Computed values

DFT (r2SCAN) predicts that Sr₂Zn₃ (No. 64) has an electronic DOS in a window of about ±0.2 eV centered on the Fermi energy of 0.578 states/eV per atom.

HISS gives a (11-20) slab of NiSnBi (~8 Å thick, indexed on the ordered crystal's axes, outermost Sn replaced by In) an electronic DOS in a window of about ±0.2 eV centered on the Fermi energy of 0.522 states/eV per atom.

BEEF-vdW predicts that Co₂Pt₂Ni₃ (No. 12) has an electronic DOS in a window of about ±0.2 eV centered on the Fermi energy of 1.042 states/eV per atom, a spin polarization near E_F of -71.13 % and a largest local magnetic moment (spin contribution) of 1.798 μB.

SG4 gives MgNi₂In₄ (No. 166) an electronic DOS in a window of about ±0.2 eV centered on the Fermi energy of 0.474 states/eV per atom.